DFT results

Task: estimate the r2SCAN on HSE06 geometries result for interstitial Hf in monoclinic HfO2 (P21/c) (charge +1, spin 1/2, about C1 symmetry, nucleus: O with 4 Hf at 2.11 to 2.23 Å, 2.14 Å from the atom with the most spin).
Answer: ¹⁷O quadrupolar coupling constant CQ 1.21 MHz and integrated spin magnetization in the atom's Voronoi volume 0.052 electrons